Simulation summary

GGA-PBEsol gives the band of the bend of NH bonded to three Al (the highest in wavenumber of 4 such; one mode per cell) at the reacting site after the step N-H* + SiMe3(NMe2) → N-SiMe3* + HNMe2 on (NH₂ + H)/AlN(101̄0) at full coverage (one NH₂ atop each surface Al, one H atop each surface N) (0.9 nm² cell) (remark: not checked against measurements; the product may have lower forms; rough, from few k-points) an integrated IR absorption intensity per cell, summed over both in-plane polarisations of 71 km/mol. r²SCAN+rVV10 predicts that a single Co adatom on the Ru(0001) surface alloy with 25 at.% Ta in the outermost layer (remark: not checked against measurements; the added element's arrangement is assumed) has an Ed (hopping, easiest direction) of 0.554 eV. LAK on r²SCAN geometries predicts that a Zn atom (bonded to 4 O at 1.97 to 2.02 Å) in amorphous InGaZnO4 (cooled at 270 K/ps) (defect-free, quenched sample 2) (remark: such values missed their lab check; a learned potential made the glass) has a nuclear quadrupole coupling constant C_Q of ⁶⁷Zn of 13.5 MHz. rev-vdW-DF2//r²SCAN+rVV10 predicts that the etch step (*O)2Si(OH)2 + HCl(g) → (*O)SiCl(OH)2 + *OH (HCl breaking the Si-O back bond) on OH-terminated a-SiO₂, 4.1 OH/nm² (at a site where one Si atom starts bonded to O at 1.60, O at 1.63, O at 1.64, O at 1.64 Å, 1.45 nm² cell) (remark: not checked against measurements; one patch of a glass that a learned potential made; one site of one small amorphous model; the surface is metastable, as it has a lower form) has a binding energy of the reactant on the surface before reaction (negative if bound) of -0.30 eV, a reaction energy relative to the separated reactants of -0.01 eV and a lowest reaction energy found among the sites, separated reactants to product of -0.13 eV. ωB97M-V/C-PCM//B3LYP-D4 with no outer waters gives the reaction of [Pt(H₂O)₄]²⁺ with SO₄²⁻ in water to give [Pt(SO₄)(H₂O)₃] and H₂O (ligand, in any protonation state: sulfate) (remark: the same calculation in ωB97M-V/SMD missed its lab check) a log stability constant (log₁₀ K) at 25 °C of 25.0. scalar-relativistic r²SCAN gives a neutral Na atom interacting with a neutral Ga atom in vacuum (lowest electronic state found, positive if the Ga end is positive) an electric dipole moment μ(r = 1.6 Å) of -4.55 D, an electric dipole moment μ(r = 1.8 Å) of -4.74 D, an electric dipole moment μ(r = 2 Å) of -2.69 D, an electric dipole moment μ(r = 2.2 Å) of -3.37 D, an electric dipole moment μ(r = 2.4 Å) of -3.86 D and an electric dipole moment μ(r = 2.6 Å) of -4.20 D. LDA gives polar orthorhombic (Pca21) HfO2 with uncompensated vacancies on 1.56% of the O sites (stress-free, Hf32O63 cell, uniform polarization reversal with oxygen crossing the cation planes, through Pbcm) (remark: the same calculation in r2SCAN+rVV10 missed its lab check; real films switch at far lower fields) an ideal coercive field from the steepest point of the switching energy profile, forward of 18.4 MV/cm and an intrinsic coercive field from max. dE/dP along the path, backward switching of 18.5 MV/cm. r²SCAN with HSE06 band edges gives an As(Mg) center in MgAl₂O₄ spinel (Fd3̄m, No. 227) (remark: the host's gap may be too narrow) a (+1/0) level relative to the valence band maximum of 4.75 eV, a donor ionization energy (+1/0) of 2.43 eV, an acceptor ionization energy (0/−1) of 5.75 eV and a (0/−1) level's depth below the conduction band minimum of 1.43 eV. LDA gives (Y, Al) co-substituted perovskite SrTiO₃ (2 Y on Sr sites and 2 Al on Ti sites per 8 formula units) (one quasi-random cell, stress-free, space group P1, pseudocubic axes a ≤ b ≤ c, single domain at 0 K and fixed strain) (remark: the same calculation in r2SCAN+rVV10 missed its lab check; the cell is polar, so this may be a frozen ferroelectric's response; omits the quantum motion that keeps real SrTiO3 non-polar) a secant permittivity along a between ±1 MV/cm of 72.4, a polarization change ΔP along a under 1 MV/cm applied in the dielectrically stiffer sense of 5.86 μC/cm2, a capacitive energy density at an a-axis electric field of 1 MV/cm with the stiffer polarity of 2.78 J/cm³, a field-induced polarization along a at 1 MV/cm (softer sense) of 6.77 μC/cm2 and an ESD at 1 MV/cm along a (softer bias polarity) of 3.34 J/cm³. r²SCAN gives an In atom (with a share of the trapped electrons; neighbours O at 2.10, 2.17, 2.19 and 2.23 Å; nearest metal In at 2.88 Å; 3.65 Å from the defect) at interstitial H (charge -1; as a hydroxyl; nearest metals Zn at 2.3 Å, Zn at 2.3 Å, Zn at 2.4 Å, Zn at 2.5 Å and Zn at 2.7 Å) in amorphous In-Zn-O with In:Zn = 1:3 (remark: not checked against measurements; a learned potential made the glass; it may ionize in a larger cell; metals trap two of the electrons, and in HSE06 such forms are almost never as stable as charge +1; includes a lasting rearrangement of the glass; without the cell's charged background, about 0.2 eV higher per unit of positive charge; with the core hole its sign may differ) an In 1s binding energy shift in the initial-state approximation, relative to the In mean in the pristine film of 0.14 eV and an In 1s binding energy shift without final-state effects, relative to the same atom in the absence of the defect of 0.72 eV. r²SCAN+rVV10 gives the reaction GeH4(g) → GeH3* + H* (dissociative adsorption) at two neighbouring atoms of a step's edge (bare Si and bare Si) on stepped silicon (001)-(2×1) surface, nonrebonded SB edge structure, all other surface sites capped by H (4.73 nm² cell) (remark: not checked against measurements) a pre-reaction adsorption energy, negative when bound of -0.22 eV and a reaction energy from separated reactants to product of -2.43 eV. ωB97X-D3(BJ) predicts that the gas-phase formation of CuCl and SiH₂ClI from CuI and SiH₂Cl₂ via ligand exchange has a r(Cu–Cl) for the bond formed in the first product of 2.08 angstrom, a first-product Mayer bond order for the newly created Cu–Cl bond of 0.94, a q_Hirshfeld(Cu) in product 1 of 0.42 e, a length of the new silicon–iodine bond in the second reaction product of 2.41 angstrom, a Mayer bond order of the second product's new silicon–iodine bond of 1.18 and a Si Hirshfeld charge (product 2) of 0.30 e. scalar-relativistic r²SCAN predicts that a neutral Sn atom interacting with a neutral Au atom in vacuum (lowest electronic state found) has a HOMO energy at 1.5 Å of -4.56 eV, a HOMO energy at 1.6 Å of -4.38 eV, a HOMO energy at 1.8 Å of -4.20 eV, a HOMO energy at 2 Å of -4.16 eV, a HOMO energy at 2.2 Å of -4.19 eV and a HOMO energy at 2.4 Å of -4.27 eV. detailed balance with unit sticking on RPBE//rev-vdW-DF2 predicts that Al(CH3)F2 adsorbed on W(110) (remark: the same calculation in rev-vdW-DF2 missed its lab check on binding energies; some starts fell apart, so it may be short-lived) has a log10(k_des/s⁻¹) at 200 °C of 6.2, a log10(k_des/s⁻¹) at 300 °C of 8.1 and a log10(k_des/s⁻¹) at 400 °C of 9.4. HSE predicts that polar orthorhombic (Pca21) HfO2 with In on 18.8% of the cation sites and compensating vacancies on 4.69% of the O sites (stress-free, one quasi-random Hf26In6O61 cell, single domain, axis 1 the long one and 3 along the polarization as counted from fluorite) (remark: not checked against measurements; the polar phase is strongly distorted) has a piezo coefficient d31 of -2.1 pm/V, a piezo coefficient d32 of -1.1 pm/V, a piezo coefficient d15 of 1.1 pm/V and a piezo coefficient d24 of 12.8 pm/V. rev-vdW-DF2 predicts that the band of the umbrella of CH3 bonded to N (6 modes per cell) at the reacting site after the step N-H* + Hf(NMe2)4 → N-Hf(NMe2)3* + HNMe2 on β-Si₃N₄(0001) with NH₂ and NH coverages of 6.0 and 6.0 nm⁻² (1.5 nm² cell) (remark: such values missed their lab check in r2SCAN+rVV10; the product may have lower forms) has a mean harmonic wavenumber weighted by IR intensity of 1395 cm-1.